low quartz (silica), O-site N (N_O), spin-polarized, total moment 2 μB at charge state +1 and 1 μB at charge state 0 by HSE06 (remark: such energies were too low in their lab check) -> vertical emission energy if radiative (electron capture at charge +1) 4.89 eV, vertical photoionization energy (hole release from charge +1) 2.93 eV
acetylacetone (enol) adsorbed on hydroxylated monoclinic HfO2(-111), with 2.3 terminal OH and 2.3 bridging OH per nm², undissociated, 0.76 molecules/nm² by HSE06-D3//r2SCAN+rVV10 (remark: not checked against measurements; at best metastable, as a reacted form is lower in r2SCAN+rVV10; a bond of the surface opens) -> adsorption energy (negative if bound) -1.59 eV
amorphous InGaZnO4 (a-InGaZnO4), H atom (of a hydroxyl; nearest O at 1.007 and 1.57 Å; its O has Zn at 1.99 Å (which has 4 O), Zn at 2.04 Å (6 O), In at 2.15 Å (6 O)) at interstitial H (charge +1; as a hydroxyl; nearest metals Zn at 2.3 Å, Zn at 2.3 Å, Zn at 2.6 Å, Zn at 2.6 Å and In at 2.8 Å) by HSE06 on r2SCAN geometries (remark: such values missed their lab check, which had only other elements; a learned potential made the glass) -> quadrupole coupling C_Q of ²H 0.176 MHz, field-gradient asymmetry η 0.03
the reaction Ru(CH3C(CH2)C(CH2)CH2)* → Ru* + CH3C(CH2)C(CH2)CH2* on Ru(10-15) by harmonic transition-state theory on RPBE//rev-vdW-DF2 (remark: the saddle has no imaginary mode on a rigid slab; the barrier may be far too high, as the path may not begin at the reactant's lowest pose) -> log10 of the forward rate constant in s⁻¹ (200 °C) 4.3, log10 of the forward rate constant in s⁻¹ (300 °C) 5.9, log10 of the forward rate constant in s⁻¹ (400 °C) 7.0, log10 of the backward rate constant in s⁻¹ (300 °C, per site at unit coverages) 7.4
H-passivated Si(100)-2×1 with each dimer atom bonded to one H, reaction Si-H* + SiH3Cl → Si-SiH2Cl* + H2, in-plane cell area 1.18 nm² by ωB97M-V//r2SCAN+rVV10 (remark: r2SCAN+rVV10 missed its lab check on barriers) -> activation barrier (from the adsorbed state) 2.41 eV, transition-state energy (relative to the separated reactants) 2.07 eV